Calculations on Nb5In2 (C2/m) with DFT (PBEsol) (remark: without LO-TO splitting) yield a highest phonon wavenumber at q = 0 (without LO–TO splitting) of 229 1/cm.